We ran HSE12 on the (100) facet of PtSnS [Pca21] (15.3 Å thick film) and found that its calculated band gap is 0.64 eV.
We ran LDA on Ni on the Cu site in CoCuSn4 [P4/mmm] (1/4 substitution) and found that its density of states within about 0.4 eV of the Fermi level is 0.472 states/eV per atom.
We ran HSE06 on a neutral Te vacancy (next to 3 Cd and 3 Pb) in Pb2CdTe3 [P-3m1] (24-atom cell, from the pure elements) (remark: doubtful: it includes the strain energy of another functional's geometry) and found that its formation energy is 2.25 eV.
We ran PBEsol on antifluorite lithium sulfide and found that its lattice constant a is 5.655 Å, its density is 1.687 g/cm³, its mean distance to the nearest neighbour is 2.449 Å and its mean distance from S to its 8 nearest neighbours is 2.449 Å. Experimentally, Li2S (Fm-3m) has a = 5.71 Å (fluorite, X-ray diffraction) and a density of 1.66 g/cm³ (given as specific gravity).